Calculated properties

CdPb<sub>2</sub>O<sub>2</sub>At<sub>2</sub> in C2/m by r2SCAN+rVV10 shifted to the HSE06 gap → calculated optical absorption onset relative to E<sub>g</sub> 0.33 eV, photon energy hν at the 10 per micron onset of direct absorption 3.36 eV, direct absorption coefficient at 589 nm 0.00 per μm, ideal PCE at 0.5 μm absorber thickness (direct transitions only) 5.6 %
SrLuCuSeS<sub>2</sub> in Cmcm by r2SCAN shifted to the HSE06 gap → calculated optical absorption onset relative to E<sub>g</sub> 0.84 eV, photon energy hν at the 10 per micron onset of direct absorption 3.99 eV, direct absorption coefficient at 589 nm 0.00 per μm, ideal PCE at 0.5 μm absorber thickness (direct transitions only) 6.2 %
Sc2TiVO6 in R3 by r2SCAN+U shifted to the HSE06 gap → calculated optical absorption onset relative to E<sub>g</sub> 0.07 eV, photon energy hν at the 10 per micron onset of direct absorption 2.05 eV, direct absorption coefficient at 589 nm 21 per μm, ideal PCE at 0.5 μm absorber thickness (direct transitions only) 17.2 %
LiScPaSe<sub>4</sub> in Imma by r2SCAN+rVV10 shifted to the HSE06 gap → calculated optical absorption onset relative to E<sub>g</sub> 0.12 eV, photon energy hν at the 10 per micron onset of direct absorption 3.81 eV, direct absorption coefficient at 589 nm 2.3 per μm, ideal PCE at 0.5 μm absorber thickness (direct transitions only) 21.5 %
fluoroperoxyl (O<sub>2</sub>F) in Cm by r2SCAN+rVV10 shifted to the HSE06 gap → calculated optical absorption onset relative to E<sub>g</sub> 0.60 eV, photon energy hν at the 10 per micron onset of direct absorption 4.78 eV, direct absorption coefficient at 589 nm 0.00 per μm, ideal PCE at 0.5 μm absorber thickness (direct transitions only) 0.0 %
Bi4V2O11 in C2 by r2SCAN shifted to the HSE06 gap → calculated optical absorption onset relative to E<sub>g</sub> 0.31 eV, photon energy hν at the 10 per micron onset of direct absorption 3.73 eV, direct absorption coefficient at 589 nm 0.00 per μm, ideal PCE at 0.5 μm absorber thickness (direct transitions only) 4.9 %
AuO in P2<sub>1</sub>/c by r2SCAN+rVV10 shifted to the HSE06 gap → calculated optical absorption onset relative to E<sub>g</sub> 0.07 eV, photon energy hν at the 10 per micron onset of direct absorption 1.79 eV
Tl2FeVF6 in I4/mmm by r2SCAN+U shifted to the HSE06 gap → calculated optical absorption onset relative to E<sub>g</sub> 1.00 eV, photon energy hν at the 10 per micron onset of direct absorption 3.47 eV, direct absorption coefficient at 589 nm 0.00 per μm, ideal PCE at 0.5 μm absorber thickness (direct transitions only) 2.4 %